gaseous ZnCl2(NCMe) (name: (acetonitrile)dichlorozinc) was studied in ωB97X-D3(BJ), where its zero-point energy equals 1.346 eV. gaseous Mo(CO)2 (name: dicarbonylmolybdenum) was studied in binary-encounter-Bethe (BEB) theory on Hartree-Fock orbitals with an ωB97M-V threshold (remark: not checked against measurements; Hartree-Fock's electronic state may differ from DFT's; a ground state's spin is unsure), where its maximum total electron-impact ionization cross section equals 11.6 Å² and its incident electron energy at maximum ionization cross section equals 78 eV. Within harmonic transition-state theory on rev-vdW-DF2, the elementary step CH₃C* → CH₃* + C* on NbSi₂(10-12) with Si termination (remark: this method missed its lab check on barriers; the surface itself rearranges) is found to have a base-10 logarithm of the forward reaction rate constant in s⁻¹ at 200 °C of -8.8, a base-10 logarithm of the forward reaction rate constant in s⁻¹ at 300 °C of -4.9, a base-10 logarithm of the forward reaction rate constant in s⁻¹ at 400 °C of -2.2 and a log10 of the reverse rate constant in s⁻¹ at 300 °C, per site at unit coverages of -2.6. transfer of CH₂CHCH₂ from adsorbed Ni(CH₂CHCH₂) to the Ni/Si-terminated NiSi(111) surface, leaving Ni* was studied in r2SCAN+rVV10//rev-vdW-DF2 (remark: this method puts whole depositions too far uphill), where its reaction energy relative to isolated adsorbed species, without coadsorbate interactions equals -0.73 eV.